r²SCAN gives the (100) Ni5Sn surface (Cmmm) (5.5 Å film) (remark: doubtful: it includes the strain energy of another functional's geometry) a surface energy of 1.98 J/m².
GGA-PBEsol gives MgV4AlC2 (P-6m2) a bulk modulus of 147 GPa.
GGA-PBEsol gives the (001) V3SiC surface (Pnma) (16.7 Å film) a computed band gap of 0.00 eV.
HSE12s predicts that Ta3V2Mo3 (Immm) has a density of states within about 0.2 eV of the Fermi level of 0.664 states/eV per atom.
GGA-PBEsol gives the (101) surface of SmVO4 (I41/a) (9.3 Å film) a net moment of 0.83 μB per atom.
GGA-PBEsol predicts that a substitutional germanium impurity at the aluminum site in NbAuAl (P-6m2) (1 in 12) has a substitution energy of 0.27 eV.
GGA-PBEsol gives Hf2TaNbGe2 (Immm) a volume of 17.9 Å³ per atom.
r2SCAN+SOC gives the (11-20) TaNb3C2N2 surface (P-6m2) (7.5 Å film) a density of states within about 0.2 eV of the Fermi level of 0.571 states/eV per atom.
PET-OMat-S (machine-learned potential) predicts that a substitutional lead impurity at the aluminum site in IrCuAl2 (Fm-3m) (1 in 16) has a substitution energy of 3.35 eV.
HSE predicts that the (010) surface of In3Ga2As4Sb (Cm) (4.2 Å film) has a mean distance to the nearest neighbour of 2.494 Å, a distance between the film's outermost nuclei of 3.331 Å and a shortest distance between two atoms of 2.402 Å.
r²SCAN predicts that a neutral nitrogen monovacancy (site 2 of 3) in Hf6N5 (C2/m) (33-atom cell, N-rich) (remark: doubtful) has a defect formation energy of 3.64 eV.
r²SCAN predicts that a neutral silver antisite on the indium site in ZrAg2In (P4mm) (32-atom cell) has a density of states within about 0.4 eV of the Fermi level of 0.604 states/eV per atom.